{"compound": "SnHgAg2Te4", "space_group": "I-42m, tetragonal", "method": "vdW-DF-cx", "computed band gap [eV]": 0.00}